## InGa2AlO6 (R3)
HSE06 results
remark: doubtful: it includes the strain energy of another functional's geometry
energy relative to the composition-weighted average of In₃AlO₆ and Ga₃AlO₆ in their R3 forms: 18.02 meV atom⁻¹

## rock salt ZrN(001) surface (Fm3̄m), 13.7 Å thick
PBE results
remark: doubtful: it includes the strain energy of another functional's geometry
surface energy σ: 1.32 J/m²